Simulation summary

In4Pd2Sc3 [P-6], neutral Sc-on-Pd antisite (next to 3 In and 6 Sc), 27-atom cell, from the pure elements; PBEsol; E_form 2.92 eV
In3Au12Cr [P4/mmm], neutral In vacancy defect (site 1 of 2), 32-atom cell, from the pure elements; PBEsol; E_form 0.87 eV
NbZr2Hf2S10 [P-3m1], neutral S vacancy defect (site 3 of 5), 45-atom cell, from the pure elements; PET-MAD-S 1.6 (machine-learned potential) (remark: doubtful: it includes the strain energy of another functional's geometry); E_form 3.95 eV
Si6CGe5 [C222], neutral Ge self-interstitial, 24-atom cell, from the pure elements; HSE06 (remark: doubtful: it includes the strain energy of another functional's geometry); E_form 3.48 eV
W3TaS7Se [Cm], neutral W self-interstitial, 24-atom cell, from the pure elements; SG4 (remark: doubtful: it includes the strain energy of another functional's geometry); E_form 1.46 eV
CoMnSi2 [P4/mmm], neutral Co-on-Mn antisite, 32-atom cell, from the pure elements; WC (remark: doubtful: it includes the strain energy of another functional's geometry); E_form 0.25 eV
CaRbCl3 [R3c], neutral Rb-on-Ca antisite, 40-atom cell, from the pure elements; r2SCAN; E_form 5.49 eV
hexagonal close-packed Ru, neutral Ru self-interstitial, 36-atom cell, from the pure elements; PBEsol; E_form 10.46 eV